Calculated properties

Formula, Symmetry, Functional, Remark, Computed band gap [eV], experiment
In2 N4 Sn1 Zn1, Pmn2_1, HSE, -, 0.99, -
Ir1 K7 O24 Sm1 Ta7, P1, an optimally tuned hybrid, 4f levels left out, 2.33, -
Ba1 Bi17 Mg18 Na17 Rh1, Cm, HSE, -, 0.00, -
B2 Mg1 O6 Pb1, R-3, r²SCAN, -, 2.51, -
C2 Hf3 Si1, P6_3/mmc, r²SCAN, -, 0.00, -
K3ScBr6, C2/c, HSE, -, 4.79, -
zirconium tungstate, P2_1/m, G0W0 with spin-orbit coupling, -, 3.11, ZrW2O8 (P213): band gap = 4.0 eV (powder)
Ge1 O18 Ta2 Zr6, C2/c, HSE, -, 3.47, -
Cu2 Ni3 Pb1, P4/nmm, r²SCAN, -, 0.00, -
Cs1 F4 Gd1, P2_1/m, HSE, -, 8.62, -
Ac1 La1 O2 S1, P3m1, HSE, -, 4.29, -
Rb4NaCuO3, Immm, HSE, -, 2.48, -
LuAuO2, P63/mmc, HSE, -, 3.55, -
Be2 O3 Zn1, Cmc2_1, r²SCAN, -, 4.50, -
Ag1 Bi2 Cl8 Cu1, P2/c, HSE, -, 2.59, -
LiMg2Al2PTe4, C2, evGW0, -, 3.63, -
Cs4 O12 Zr5, R-3m, r2SCAN+rVV10, -, 4.03, -
Cs4TaAsS3, P1, HSE06+D3, -, 2.62, -
F1 O5 S1 Sb1, P2_1/c, HSE, -, 4.82, -
K1 Na1 P2 Zn2, P-3m1, HSE, -, 1.89, -
Mg4 N24 O1 P12 Zn4, R3m, HSE, -, 3.82, -
Al9 In1 Mg5 Te20, I-4, HSE, -, 2.71, -
ordered AlAs0.5P0.5, I-42d, HSE06+D3, -, 2.09, -
MgZnSiO4, P4122, HSE, -, 5.77, -